Calculated properties

Na3Tl2Br5 [C2/m] / PET-MAD-S 1.6 (machine-learned potential) / lowest Γ-point phonon frequency excluding acoustic modes (imaginary reported as negative) 26.50 1/cm
nickel gallium germanide Ni4Ga3Ge [R3, no. 146], neutral N_i, 32-atom supercell, referenced to the pure elements / HSE06 hybrid DFT (remark: doubtful: it includes the strain energy of another functional's geometry) / defect formation enthalpy ΔHf 3.33 eV